We ran PBEsol+DMFT on Ni$_{4}$PtMn$_{3}$ (I4/mmm, No. 139) and found that its largest persistent d-electron local moment in the paramagnet is 3.495 μB and its largest equal-time local magnetic moment of any d shell is 3.666 μB.
When Sn$_{4}$MgN$_{5}$ (Immm, No. 71) is calculated with PBEsol (remark: without LO-TO splitting), the highest optical phonon frequency at Γ is 466 cm-1.